Within PBEsol, Cs4Cl3F in Pm-3m (remark: doubtful: the cell and its end members may not have kept one structure) is found to have an energy relative to the composition-weighted average of CsF and CsCl in their Fm-3m forms of 56.26 meV atom⁻¹.
Cs2ClF in P4/mmm was studied in WC (remark: doubtful: it includes the strain energy of another functional's geometry), where its energy relative to the composition-weighted average of CsF and CsCl in their Fm-3m forms equals 88.45 meV atom⁻¹.